{"compound": "one extra K atom in amorphous SiC:H containing 42% H", "system": "charge +1, mean over cells' lowest sites", "method": "r2SCAN", "remark": "this method missed its lab check; the glass is a bond-switching model", "distance between K and the closest atom [Å]": 2.43}